With LAK, we obtain for RuRh3 (Imm2) a D(E) averaged from about 0.4 eV below to about 0.4 eV above E$_{F}$ of 1.393 states/eV per atom.